Calculated properties

Crystal  Symmetry  Method  Result
triclinic La2(HPO3)3·2H2O  #2  r2SCAN  single-crystal elastic constant C11 56.3 GPa; single-crystal elastic constant C12 31.1 GPa; single-crystal elastic constant C13 32.5 GPa; single-crystal elastic constant C22 72.6 GPa; single-crystal elastic constant C23 38.2 GPa; single-crystal elastic constant C33 84.4 GPa
tetragonal Ti2VGa2  #127  r2SCAN  single-crystal elastic constant C11 245 GPa; single-crystal elastic constant C12 61.5 GPa; single-crystal elastic constant C13 88.1 GPa; single-crystal elastic constant C33 180 GPa; single-crystal elastic constant C44 122 GPa; single-crystal elastic constant C66 94.7 GPa
orthorhombic AgNiSbS3  #19  r2SCAN  single-crystal elastic constant C11 30.2 GPa; single-crystal elastic constant C12 26.5 GPa; single-crystal elastic constant C13 25.9 GPa; single-crystal elastic constant C22 78.6 GPa; single-crystal elastic constant C23 27.6 GPa; single-crystal elastic constant C33 50.5 GPa
orthorhombic YMoC2  #62  r2SCAN  single-crystal elastic constant C44 117 GPa; single-crystal elastic constant C55 130 GPa; single-crystal elastic constant C66 119 GPa
MgSc2V2O8  C2  r2SCAN+U  single-crystal elastic constant C44 34.4 GPa; single-crystal elastic constant C55 70.9 GPa; single-crystal elastic constant C66 45.2 GPa; single-crystal elastic constant C15 -3.4 GPa; single-crystal elastic constant C25 -0.8 GPa; single-crystal elastic constant C35 -0.9 GPa
hexagonal SrPt3Ga2  #191  r2SCAN  single-crystal elastic constant C11 225 GPa; single-crystal elastic constant C12 79.2 GPa; single-crystal elastic constant C13 99.0 GPa; single-crystal elastic constant C33 282 GPa; single-crystal elastic constant C44 62.8 GPa
Li2In2GeSe6  Cc  r2SCAN+rVV10  single-crystal elastic constant C11 49.9 GPa; single-crystal elastic constant C12 21.4 GPa; single-crystal elastic constant C13 14.6 GPa; single-crystal elastic constant C22 38.8 GPa; single-crystal elastic constant C23 14.3 GPa; single-crystal elastic constant C33 59.2 GPa
hexagonal Ti4GaC2As  #187  r2SCAN  single-crystal elastic constant C11 254 GPa; single-crystal elastic constant C12 114 GPa; single-crystal elastic constant C13 103 GPa; single-crystal elastic constant C33 282 GPa; single-crystal elastic constant C44 125 GPa